Task: estimate the r2SCAN molecular dynamics result for the recoil ejection of Mo from the surface of pristine Mo(110) after an uptake of 4.8 H atoms nm⁻² (kick along the outward normal to the Mo atom, which has 10 Mo-Mo and 2 Mo-H bonds to the surface and lies 1.10 Å below the highest atom, 0.84 nm² cell at 0 K, one trajectory after a recoil of 8.122 eV).
Answer: force pulling the Mo back (at 13.99 fs) 2.84 eV/Å, force pulling the Mo back (at 27.19 fs) 2.29 eV/Å, force pulling the Mo back (at 42.59 fs) 2.55 eV/Å, force pulling the Mo back (at 60.19 fs) 2.41 eV/Å, force pulling the Mo back (at 79.99 fs) 2.05 eV/Å and force pulling the Mo back (at 106.39 fs) 1.48 eV/Å